Simulation summary

When hexagonal antiperovskite Ba3SbN is calculated with derived from a search for surface states (r²SCAN), the surface band gap as a percentage of the bulk gap at the semi-local level is 95 %. We ran derived from a search for surface states (r²SCAN) on cubic BAs and found that its surface band gap as a percentage of the bulk gap at the semi-local level is 34 %. We ran derived from a search for surface states (r²SCAN+rVV10) on β-CdIn2Se4 in I-4, no. 82 (remark: may differ on a face or cut of like energy) and found that its surface band gap as a percentage of the bulk gap at the semi-local level is 58 %. We ran derived from a search for surface states (r²SCAN) on monoclinic CaBiO3 in P2_1/c, no. 14 (remark: may differ on a face or cut of like energy; the crystal distorts in a learned potential) and found that its surface band gap as a percentage of the bulk gap at the semi-local level is 100 %. We ran derived from a search for surface states (r²SCAN+rVV10) on orthorhombic Sc3InS6 in Fdd2, no. 43 (remark: a learned potential puts a cut that couldn't be used 0.06 J/m² lower) and found that its surface band gap as a percentage of the bulk gap at the semi-local level is 95 %. We ran derived from a search for surface states (r²SCAN+rVV10) on orthorhombic CdZn2Te2S in Cmc2_1, no. 36 (remark: may differ on a face or cut of like energy) and found that its surface band gap as a percentage of the bulk gap at the semi-local level is 100 %. We ran derived from a search for surface states (r²SCAN+rVV10) on Ag2MgSiS4 in Pc (remark: may differ on a face or cut of like energy) and found that its surface band gap as a percentage of the bulk gap at the semi-local level is 91 %. We ran derived from a search for surface states (r²SCAN) on wulfenite (PbMoO4) (remark: may differ on a face or cut of like energy) and found that its surface band gap as a percentage of the bulk gap at the semi-local level is 96 %. When Sr3Si2As4 in C2/c is calculated with derived from a search for surface states (r²SCAN), the surface band gap as a percentage of the bulk gap at the semi-local level is 100 %. When tetragonal Cu4CdZnGe2S8 in P-42m, no. 111 is calculated with derived from a search for surface states (r²SCAN), the surface band gap as a percentage of the bulk gap at the semi-local level is 100 %. We ran derived from a search for surface states (r²SCAN+rVV10) on α-La2S3 and found that its surface band gap as a percentage of the bulk gap at the semi-local level is 100 %. When monoclinic Ca2P2Se6 in P2_1/c, no. 14 is calculated with derived from a search for surface states (r²SCAN+rVV10) (remark: may differ on a face or cut of like energy), the surface band gap as a percentage of the bulk gap at the semi-local level is 99 %.